{"formula": "CoCuLuBaO5", "sg": "P4mm", "xc": "DFT (PBEsol)", "computed electronic band gap [eV]": 0.00}
{"formula": "WLiNa2O3Br3", "sg": "R3", "xc": "DSH", "computed electronic band gap [eV]": 5.06}
{"formula": "Si5H10N2Te2", "sg": "C2/c", "case": "at 6 GPa", "xc": "sX-LDA", "computed electronic band gap [eV]": 2.32}
{"formula": "C16H12N2O8PtS4", "sg": "P-1", "case": "at p = 4 GPa", "xc": "DFT-LDA", "computed electronic band gap [eV]": 0.87}